Within AM05, antiperovskite InSc3N (No. 221) is found to have a calculated E_g of 0.00 eV.

Within PET-OMat-S (machine-learned potential), ordered Sc0.5In0.5N (No. 123) (biaxial ε_∥ = -3%, (001) plane) is found to have a volume per atom of 11.9 Å³/atom.